DFT results

Calculations on rhombohedral BaZn2V2O8 (R-3, No. 148) with r²SCAN yield a 15 component of the elastic stiffness tensor in Voigt notation of 9.2 GPa.
Calculations on monoclinic ordered Zr0.5Ti0.5IrSb (Pm, No. 6) with r²SCAN yield a 46 component of the elastic stiffness tensor in Voigt notation of -0.3 GPa.
Calculations on trigonal ordered Sr0.5Ca0.5CuSb (P-3m1, No. 164) with r²SCAN yield a 11 component of the elastic stiffness tensor in Voigt notation of 139 GPa, a 12 component of the elastic stiffness tensor in Voigt notation of 39.9 GPa, a 13 component of the elastic stiffness tensor in Voigt notation of 25.7 GPa, a 33 component of the elastic stiffness tensor in Voigt notation of 71.4 GPa, a 44 component of the elastic stiffness tensor in Voigt notation of 32.5 GPa and a 14 component of the elastic stiffness tensor in Voigt notation of 3.3 GPa.
Calculations on tetragonal CoPtTeO6 (P4_2nm, No. 102) with r2SCAN+U yield a 11 component of the elastic stiffness tensor in Voigt notation of 250 GPa, a 12 component of the elastic stiffness tensor in Voigt notation of 199 GPa, a 13 component of the elastic stiffness tensor in Voigt notation of 144 GPa, a 33 component of the elastic stiffness tensor in Voigt notation of 453 GPa, a 44 component of the elastic stiffness tensor in Voigt notation of 95.3 GPa and a 66 component of the elastic stiffness tensor in Voigt notation of 194 GPa.